A Ga atom (bonded to 4 O; 3.47 Å from the defect) at interstitial H (charge -1; as a hydroxyl; nearest metals Ga at 2.3 Å, Zn at 2.4 Å, Zn at 2.6 Å, Zn at 2.7 Å and Zn at 3.0 Å) in amorphous ternary oxide containing gallium and zinc in a mole ratio of 1 to 2 was studied in LAK on r²SCAN geometries (remark: such values missed their lab check; a learned potential made the glass; metals trap two of the electrons, and in HSE06 such forms are almost never as stable as charge +1; includes a lasting rearrangement of the glass), where its ⁷¹Ga quadrupolar coupling constant C_Q equals 14.7 MHz.
A Ga atom (bonded to 4 O; 3.95 Å from the defect) at interstitial H (charge +1; as a hydroxyl; nearest metals Zn at 2.5 Å, Zn at 2.5 Å, Zn at 2.6 Å, Ga at 3.1 Å and In at 3.6 Å) in amorphous In-Ga-Zn oxide (In:Ga:Zn = 1:3:6) was studied in HSE06 on r²SCAN geometries (remark: such values missed their lab check; a learned potential made the glass; includes a lasting rearrangement of the glass), where its ⁷¹Ga quadrupolar coupling constant C_Q equals 15.8 MHz.
Within LAK on r²SCAN geometries, a Ga atom (bonded to 4 O; 2.24 Å from the defect) at an O vacancy (charge +2; the missing O was bonded to 3 Ga; nearest metals Ga at 1.4 Å, Ga at 2.2 Å, Ga at 2.4 Å, Ga at 3.4 Å and Ga at 3.5 Å) in amorphous In-Ga oxide (In:Ga = 1:5) (remark: such values missed their lab check; a learned potential made the glass; the structure isn't a minimum in HSE06; includes a lasting rearrangement of the glass) is found to have a ⁷¹Ga quadrupolar coupling constant C_Q of 21.6 MHz.
A Ga atom (bonded to 5 O at 1.85 to 2.24 Å) in amorphous ternary oxide containing indium and gallium in a mole ratio of 2 to 1 (quenched structure 5, no defects) was studied in r²SCAN with semicore states (remark: such values missed their lab check; a learned potential made the glass), where its ⁷¹Ga quadrupolar coupling constant C_Q equals 18.2 MHz.
Within DFT-r2SCAN, a Ga atom (bonded to 4 O; 3.71 Å from the defect) at an O vacancy with one H 2.1 Å away (charge -1; as H on metal; the missing O was bonded to 2 In, 1 Ga and 1 Zn; the metals nearest to the vacant site are In at 1.3 Å, In at 2.1 Å, Ga at 2.3 Å, Zn at 2.7 Å and Ga at 3.4 Å) in amorphous InGaZnO4 (cooled at 3 K/ps) (remark: such values missed their lab check; a learned potential made the glass; metals trap two of the electrons, and in HSE06 such forms are almost never as stable as charge +1) is found to have a ⁷¹Ga quadrupolar coupling constant C_Q of 23.3 MHz and a ηQ of 0.03.
A Ga atom (bonded to 6 O; 3.46 Å from the defect) at interstitial H (charge -1; as a hydroxyl; nearest metals Ga at 2.4 Å, Ga at 2.5 Å, Ga at 2.6 Å, Ga at 3.0 Å and In at 3.1 Å) in amorphous InGaZnO_x (In/Ga/Zn molar ratio 1/4/1) was studied in DFT-r2SCAN (remark: such values missed their lab check; a learned potential made the glass; metals trap two of the electrons, and in HSE06 such forms are almost never as stable as charge +1), where its ⁷¹Ga quadrupolar coupling constant C_Q equals -24.0 MHz and its ηQ equals 0.35.
Within DFT-r2SCAN, a Ga atom (bonded to 5 O; 2.57 Å from the defect) at interstitial H (charge +1; as a hydroxyl; nearest metals Zn at 2.3 Å, Ga at 2.6 Å, Ga at 2.6 Å, Zn at 2.6 Å and Zn at 2.7 Å) in amorphous ternary oxide containing gallium and zinc in a mole ratio of 1 to 1 (remark: such values missed their lab check; a learned potential made the glass) is found to have a ⁷¹Ga quadrupolar coupling constant C_Q of 14.3 MHz and a ηQ of 0.84.
A Ga atom (bonded to 5 O at 1.88 to 2.04 Å) in amorphous InGaZnO_x (In/Ga/Zn molar ratio 2/3/1) (quenched structure 5, no defects) was studied in LAK on r²SCAN geometries (remark: such values missed their lab check; a learned potential made the glass), where its ⁷¹Ga quadrupolar coupling constant C_Q equals 24.4 MHz.
A Ga atom (bonded to 5 O and 1 H; to 4 O without the defect; 1.81 Å from the defect) at interstitial H (charge -1; as H on metal; nearest metals Zn at 1.6 Å, Ga at 1.8 Å, Ga at 2.6 Å, Ga at 3.2 Å and In at 3.2 Å) in amorphous InGaZnO_x (In/Ga/Zn molar ratio 1/2/1) was studied in LAK on r²SCAN geometries (remark: such values missed their lab check; a learned potential made the glass; usually not the lowest form at this charge; includes a lasting rearrangement of the glass; the sign means little, as η is near 1), where its ⁷¹Ga quadrupolar coupling constant C_Q equals 11.6 MHz.
Within DFT-r2SCAN, a Ga atom (bonded to 5 O; to 4 O without the defect; 3.38 Å from the defect) at an O vacancy holding two H (charge 0; as two H on metals; the missing O was bonded to 3 Ga; nearest metals Ga at 1.7 Å, Ga at 1.9 Å, Ga at 2.1 Å, Zn at 2.9 Å and Ga at 3.0 Å) in amorphous ternary oxide containing gallium and zinc in a mole ratio of 5 to 1 (remark: such values missed their lab check; a learned potential made the glass) is found to have a ⁷¹Ga quadrupolar coupling constant C_Q of 12.5 MHz and a ηQ of 0.73.
Within HSE06 on r²SCAN geometries, a Ga atom (with a share of the trapped electrons; neighbours O at 1.88, 1.93 and 2.02 Å; nearest metal Zn at 2.65 Å; 1.6 Å from the defect) at an O vacancy (charge 0; the missing O was bonded to 1 In, 1 Ga and 1 Zn; nearest metals Zn at 1.6 Å, Ga at 1.6 Å, In at 2.2 Å, Ga at 3.2 Å and Ga at 3.7 Å) in amorphous InGaZnO_x (In/Ga/Zn molar ratio 3/2/1) (remark: such values missed their lab check; a learned potential made the glass) is found to have a ⁷¹Ga quadrupolar coupling constant C_Q of 18.3 MHz and a ηQ of 0.73.
Within LAK on r²SCAN geometries, a Ga atom (with a share of the trapped electrons; neighbours O at 1.88, 1.91 and 1.92 Å; nearest metal Zn at 2.58 Å; 1.63 Å from the defect) at an O vacancy with one H 2.2 Å away (charge -1; as H on metal; the missing O was bonded to 2 Ga and 1 Zn; the metals nearest to the vacant site are Ga at 1.6 Å, Zn at 1.7 Å, Ga at 2.7 Å, Zn at 3.1 Å and Zn at 3.2 Å) in amorphous InGaZnO_x (In/Ga/Zn molar ratio 1/1/2) (remark: such values missed their lab check; a learned potential made the glass; metals trap two of the electrons, and in HSE06 such forms are almost never as stable as charge +1; includes a lasting rearrangement of the glass) is found to have a ⁷¹Ga quadrupolar coupling constant C_Q of -21.1 MHz and a ηQ of 0.50.
A Ga atom (bonded to 5 O; 2.49 Å from the defect) at an O vacancy holding one H (charge -1; as H on metal; the missing O was bonded to 3 In and 1 Ga; nearest metals In at 2.1 Å, In at 2.2 Å, Ga at 2.5 Å, In at 2.7 Å and In at 3.6 Å) in amorphous In-Ga oxide (In:Ga = 3:1) was studied in LAK on r²SCAN geometries (remark: such values missed their lab check; a learned potential made the glass; it may ionize in a larger cell; metals trap two of the electrons, and in HSE06 such forms are almost never as stable as charge +1), where its ⁷¹Ga quadrupolar coupling constant C_Q equals 37.2 MHz.
Within HSE06 on r²SCAN geometries, a Ga atom (with a share of the trapped electrons; neighbours O at 1.87, 1.91 and 2.01 Å; nearest metal Ga at 2.43 Å; 1.79 Å from the defect) at an O vacancy (charge 0; the missing O was bonded to 2 Ga and 2 Zn; nearest metals Ga at 1.6 Å, Ga at 1.8 Å, Zn at 2.5 Å, Zn at 2.6 Å and Zn at 2.8 Å) in amorphous Ga-Zn oxide (Ga:Zn = 2:1) (remark: such values missed their lab check; a learned potential made the glass) is found to have a ⁷¹Ga quadrupolar coupling constant C_Q of -30.0 MHz and a ηQ of 0.60.
Within r²SCAN with semicore states, a Ga atom (bonded to 4 O at 1.83 to 1.88 Å) (the lower in coupling of 2 such) in amorphous ternary oxide containing indium and gallium in a mole ratio of 1 to 1 (quenched structure 6, no defects) (remark: such values missed their lab check; a learned potential made the glass) is found to have a ⁷¹Ga quadrupolar coupling constant C_Q of 23.8 MHz.
Within LAK on r²SCAN geometries, a Ga atom (bonded to 5 O at 1.86 to 2.00 Å) in amorphous In-Ga oxide (In:Ga = 1:2) (defect-free, quenched sample 3) (remark: such values missed their lab check; a learned potential made the glass) is found to have a ⁷¹Ga quadrupolar coupling constant C_Q of 10.7 MHz.
Within DFT-r2SCAN, a Ga atom (with a share of the trapped electrons; neighbours O at 1.84, 1.87 and 1.90 Å; nearest metal Zn at 2.45 Å; 2.87 Å from the defect) at an O vacancy holding one H (charge -1; as H on metal; the missing O was bonded to 2 In and 2 Zn; nearest metals In at 2.2 Å, In at 2.3 Å, Zn at 2.4 Å, Ga at 2.9 Å and Zn at 3.0 Å) in amorphous In-Ga-Zn oxide (In:Ga:Zn = 2:1:3) (remark: such values missed their lab check; a learned potential made the glass; it may ionize in a larger cell; metals trap two of the electrons, and in HSE06 such forms are almost never as stable as charge +1; the sign means little, as η is near 1) is found to have a ⁷¹Ga quadrupolar coupling constant C_Q of 14.9 MHz and a ηQ of 0.87.
Within DFT-r2SCAN, a Ga atom (with a share of the trapped electrons; neighbours O at 1.85, 1.89 and 1.92 Å; nearest metal Ga at 2.41 Å; 5.18 Å from the defect) at interstitial H (charge -1; as a hydroxyl; nearest metals Ga at 2.4 Å, Ga at 2.6 Å, Ga at 2.8 Å, Ga at 2.8 Å and Ga at 2.9 Å) in amorphous Ga₂O₃ (remark: such values missed their lab check; a learned potential made the glass; metals trap two of the electrons) is found to have a ⁷¹Ga quadrupolar coupling constant C_Q of -21.6 MHz and a ηQ of 0.79.
Within HSE06 on r²SCAN geometries, a Ga atom (neighbours O at 1.89, 1.92, 1.92 and 1.98 Å; H at 1.75 Å; nearest metal Ga at 2.98 Å; 1.75 Å from the defect) at interstitial H (charge -1; as H on metal; nearest metals Ga at 1.7 Å, In at 1.8 Å, Zn at 3.0 Å, In at 3.0 Å and Zn at 3.1 Å) in amorphous In-Ga-Zn oxide (In:Ga:Zn = 2:1:2) (remark: such values missed their lab check; a learned potential made the glass; usually not the lowest form at this charge; includes a lasting rearrangement of the glass) is found to have a ⁷¹Ga quadrupolar coupling constant C_Q of 17.3 MHz and a ηQ of 0.19.
A Ga atom (bonded to 4 O; 3.07 Å from the defect) at an O vacancy with one H 2.6 Å away (charge -1; as H on metal; the missing O was bonded to 1 Ga and 2 Zn; the metals nearest to the vacant site are Zn at 1.4 Å, Zn at 1.5 Å, Zn at 1.8 Å, Ga at 2.5 Å and Zn at 2.9 Å) in amorphous ternary oxide containing gallium and zinc in a mole ratio of 1 to 5 was studied in LAK on r²SCAN geometries (remark: such values missed their lab check; a learned potential made the glass; it may ionize in a larger cell; metals trap two of the electrons, and in HSE06 such forms are almost never as stable as charge +1), where its ⁷¹Ga quadrupolar coupling constant C_Q equals 9.4 MHz.